DFT results

Compound; Space group; Case; Method; Remark; Result
Hf2AlB6; #191; -; DFT (PBEsol); without LO-TO splitting; ω_max(Γ) 892 1/cm
Li2MgCdBiSb; Pmm2; -; HSE06 hybrid DFT; doubtful: it includes the strain energy of another functional's geometry; alloy formation enthalpy from the P-4m2 parent compounds Li2MgCdBi2 and Li2MgCdSb2 1.906 meV per atom
NiAuIn4; P4/mmm; -; OFR2; doubtful: it includes the strain energy of another functional's geometry; ΔHf -0.24 eV/atom
ordered Cd0.2Mg0.4Zn0.4Se; #160; -; r2SCAN meta-GGA; -; computed minimum direct band gap 1.824 eV
B1 magnesium selenide; -; -1% (001) biaxial strain; PET-OMAD-S (machine-learned potential); -; atomic volume 19.9 Å³ per atom
Cs2SeI4; #139; -; DFT (PBEsol); -; atomic volume 49.6 Å³ per atom
Ca2GaSi3; #25; -; mBEEF; -; atomic volume 21.2 Å³ per atom
CrB-type ScSi; Cmcm; -; r2SCAN meta-GGA; -; lowest zone-center optical phonon frequency (negative if imaginary) 192.1 1/cm
Mg3Pt6CoNi2; #12; -; PBEsol+SOC; doubtful: it includes the strain energy of another functional's geometry; alloy formation enthalpy from the Cmmm parent compounds MgPt2Ni and MgPt2Co 2.206 meV per atom
TaAg2Al3; #99; -; DFT (PBEsol); -; atomic volume 16.3 Å³ per atom
SrZn2InSi; #107; -; DFT (PBEsol); -; "D(E) averaged from about 0.2 eV below to about 0.2 eV above EF 0.223 states/eV per atom; Hill shear modulus 38.67 GPa; Young's modulus (Voigt–Reuss–Hill average) 95.72 GPa; stiffness matrix element C11 102.3 GPa; stiffness matrix element C12 36.79 GPa; stiffness matrix element C13 37.01 GPa"
Ga2Al3O8; #12; -2% (010) biaxial strain; DFT (PBEsol); -; lowest zone-center optical phonon frequency (negative if imaginary) 154.1 1/cm